compound, symmetry, method, result
LiAgScAlSe4, #40, PBE0, theoretical band gap 2.00 eV
Mg2Y2Pt3, R-3m, GGA-PBEsol, density of states within about 0.2 eV of the Fermi level 0.482 states/eV per atom